According to r²SCAN+U, Fe3O4 (Imma) has a largest atomic moment of 3.98 μB. In the lab, Fe3O4 (Fd-3m) shows an ordered moment of 3.82 μB (single crystal, for Fe, 298 K, A (tetrahedral) site, 1.2% Ti, room temperature uncertain). At the r²SCAN level, tetragonal MnYSi (P4/nmm) shows a density of 4.93 g/cm³, a cohesive energy of 4.68 eV/atom and a states at Fermi level of 0.38 per eV per atom. According to r²SCAN+rVV10, monoclinic Th2CaI6 (C2/m) has a volume of 38.5 Å³ per atom. According to r²SCAN+rVV10, tetragonal MnK2Br6 (P4/mnc) has a largest atomic moment of 3.17 μB, a magnetisation of 0.00 T and a lead of parallel spins over the best other order of -3 meV per magnetic atom. According to r²SCAN+rVV10, RbPb (I41/acd) has a bulk modulus of 13 GPa. According to r²SCAN, CaAlF5 (C2/c) has a formation energy of -3.96 eV per atom. At the PBEsol, at 300 K with vibrations level, cubic RhEuH3 (Pm-3m) shows a volume at 300 K with vibrations by PBEsol of 10.29 Å³ per atom. At the r²SCAN level, triclinic Ga3Au4MnCs (P1) shows a bulk modulus of 64 GPa. According to r²SCAN, orthorhombic Ru2LuB2 (Fddd) has a formation energy of -0.58 eV per atom. According to r²SCAN+rVV10, trigonal Sc3SeBr7 (P3m1) has a net magnetic moment of 0.00 μB per atom. At the r²SCAN level, monoclinic Li6O13 (Pm) shows a theoretical band gap of 0.00 eV. According to r²SCAN+U, wolframite-type FeVO4 (P2/c) has a theoretical least direct gap of 2.05 eV. In the lab, FeVO4 (phase I, P-1) shows a band gap of 2.1 eV. At the r²SCAN level, orthorhombic Ti2NaO4 (Imma) (remark: the magnetic order is undecided) shows a largest atomic moment of 0.30 μB, a magnetisation of 0.11 T, a size of the spin polarisation at Fermi level of 23 % and a lead of parallel spins over the best other order of 1 meV per magnetic atom. According to r²SCAN+U, CrVCl4 (C2/c) has a net magnetic moment of 0.00 μB per atom. According to r²SCAN, monoclinic KTcO5As (C2/c) has a density of 4.57 g/cm³ and a cohesive energy of 4.64 eV/atom. At the r²SCAN level, SrPbZr2S6 (Pmc21) shows a bulk modulus of 77 GPa. According to HSE06, monoclinic Cu5LuS4 (P2/m) has a formation energy of -0.78 eV per atom. At the r²SCAN+rVV10 level, monoclinic ScCaKS3 (P21/m) shows a net magnetic moment of 0.00 μB per atom. According to r²SCAN, TbHf3Ni4 (Pmm2) has a bulk modulus of 128 GPa. At the r²SCAN, averaged at 300 K level, monoclinic PuBa2NaO6 (P21/c) shows a mean hole mass of 7.31 mₑ. At the HSE06 level, trigonal HfMg2Br6 (P3m1) shows a theoretical band gap of 1.52 eV. At the r²SCAN+rVV10 level, monoclinic AuCuTe4 (P2/c) shows a volume of 26.7 Å³ per atom. According to HSE06, trigonal MoIr2O6 (P312) has a theoretical band gap of 1.38 eV. At the HSEsol level, MgCdSiS4 (I-4) shows a theoretical least direct gap of 4.26 eV, a density of 2.95 g/cm³ and an energy above competing phases of 35 meV/atom. According to PBE, tetragonal AlCo4MnZr2 (I41/amd) has a formation energy of -0.34 eV per atom. At the PBE level, orthorhombic Hf2BiKO6 (Pmn21) shows a density of 8.10 g/cm³, an energy above competing phases of 4 meV/atom and a cohesive energy of 6.12 eV/atom. According to HSE06, rhombohedral CsAsF6 (R-3) has a theoretical least direct gap of 8.51 eV. At the PBE level, NaYI2Br2 (P2/m) shows a formation energy of -1.58 eV per atom. According to r²SCAN+rVV10, tetragonal Zr2O3Te (P4/nmm) has a bulk modulus of 83 GPa. According to r²SCAN, tetragonal Al2RbPS6 (I4cm) has a density of 2.05 g/cm³ and a cohesive energy of 3.95 eV/atom. At the r²SCAN level, tetragonal Ga2InY2 (P4/mbm) shows a formation energy of -0.75 eV per atom. According to r²SCAN, orthorhombic Mn3SrBaAs4 (Amm2) has a largest atomic moment of 3.93 μB, a magnetisation of 0.00 T and a lead of parallel spins over the best other order of -453 meV per magnetic atom.